With r2SCAN+rVV10, we obtain for a surface Hf atom (bonded to 5 O, and to F of the adsorbate; 1.7 Å below the adsorbate-free surface's top heavy atom) beside reacted HF (split into F (on Hf) and H (on O)) on bare a-HfO2 surface (adsorbate coverage of 0.84 per nm²) (remark: one small patch, and a learned potential made the glass; other products may be lower) a d_min(Hf–O) of 2.06 angstrom, a maximum bond distance r_max(Hf–O) of 2.24 angstrom and a hafnium–fluorine bond distance to the adsorbate of 1.91 angstrom.